Calculations on Nb5Pb (Cmmm) with DFT (PBEsol) yield an atomic volume of 18.4 A^3/atom. With hybrid DFT (HSE06), we obtain for trigonal Tm2O2Se (thulium oxyselenide) (P-3m1) (lattice fixed to that of Tm2O2S) a magnetic moment of 0.80 μB per atom.